Calculated properties

formula  symmetry  system  method  remark  result
AgZn2GaTe4  I-42m  (001) surface  r²SCAN  -  surface energy 0.37 J/m²
RbTe2O6  C2/m  -  r²SCAN  -  density 5.45 g/cm³; energy above competing phases -18 meV/atom; cohesive energy 3.75 eV/atom
CuPd₃O₄  Pmna  temperature: 300  HSE  without scattering by spins  lattice thermal conductivity in its best direction at 300 K by the Boltzmann equation in HSE06 77.87 W/(m K); mean lattice thermal conductivity with one isotope of each element at 300 K by the Boltzmann equation in HSE06 81.06 W/(m K); lattice thermal conductivity along a at 300 K by the Boltzmann equation in HSE06 76.99 W/(m K); lattice thermal conductivity along b at 300 K by the Boltzmann equation in HSE06 67.04 W/(m K); lattice thermal conductivity along c at 300 K by the Boltzmann equation in HSE06 77.87 W/(m K)
WMoO₆  P1  -  r2SCAN+U, an upper bound  -  depth of the polar well 64.9 meV per atom; barrier to reversing the polarisation 64.9 meV per atom
In₅Ta₅O₄(CN₂)F₂₀  P4/nmm  gap: HSE06, wavelength: 589, thickness: 500  r2SCAN with independent particles and HSE06's gap, where absorption reaches 1 per μm  -  photon energy at which absorption reaches 1 per μm 3.96 eV
CaBeSi  P6₃/mmc  -  r²SCAN  -  phonon-limited resistivity at 300 K along the best direction in r2SCAN 53.10 μΩ cm; ratio of the highest to the lowest resistivity by direction in r2SCAN 2.80; phonon-limited resistivity at 77 K by Ziman's formula in r2SCAN 6.19 μΩ cm; rise of the phonon-limited resistivity with temperature at 300 K in r2SCAN 0.422 % per K; Drude lifetime of the electrons at 300 K in r2SCAN 19.9 fs; plasma energy in r2SCAN 1.91 eV
Bi₅Pd₂Ge₃Sb₅O₃₀  P312  gap: HSE06, wavelength: 193, period: 100, width: 30, height: 200  Meep, on r2SCAN+rVV10 with the gap of HSE06  -  wire-grid extinction ratio at 193 nm 51.8 dB; wire-grid transmittance at 193 nm 18 %
NaNbSe₂  P6₃/mmc  -  r2SCAN+rVV10  -  formation energy -1.20 eV per atom
TaMo  Imma  -  r²SCAN  -  volume 16.7 Å³ per atom
ZnMo3Te2Se2  P-1  -  r2SCANh  -  formation energy -0.48 eV per atom
LaPr₆Pd  P6̄m2  -  r²SCAN  -  formation energy -0.14 eV per atom
Hf₄C₃Cl₂  P3̄m1  -  r²SCAN  -  bulk modulus 61 GPa